Formula & Space group & Case & Theory & Remark & Result \\
\hline
α-quartz SiO$_{2}$ & - & sulfur–tin complex (SO–SnSi), net spin 1 μB at charge +1 and 0 μB at charge 0 & HISS & such values missed their lab check & spectral width of the emission at T = 0 K (e⁻ capture, initial q = +1) 0.57 eV; emission linewidth at 0 K for hole capture by the 0 charge state 0.55 eV \\
wurtzite GaN & P6$_{3}$mc & iron–nitrogen complex ($\mathrm{Fe_{Ga}}$–$\mathrm{N_{i}}$), net spin 3 μB at charge +1 and 4 μB at charge 0, in a metastable form at charge +1 & HSE06 & may be a broken-symmetry spin state; such values missed their lab check & spectral width of the emission at T = 0 K (e⁻ capture, initial q = +1) 0.44 eV; emission linewidth at 0 K for hole capture by the 0 charge state 0.44 eV \\
wurtzite AlN & - & chlorine substitutional on nitrogen (ClN), net spin 0 μB at charge 0 and 1 μB at charge -1 & HISS & such values missed their lab check & emission linewidth at 0 K for hole capture by the -1 charge state 0.56 eV \\
diamond (C) & - & zinc on a lattice site (ZnC), net spin 1 μB at charge -1 and 0 μB at charge -2 & DD-r2SCAN & such values missed their lab check & spectral width of the emission at T = 0 K (e⁻ capture, initial q = -1) 0.24 eV; emission linewidth at 0 K for hole capture by the -2 charge state 0.23 eV \\